Calculated properties

Compound & Symmetry & Theory & Theoretical E$_g$ [eV] \\
\hline
tetragonal InAg$_2$Sb (indium silver antimonide) & P4/mmm, tetragonal & WC & 0.0 \\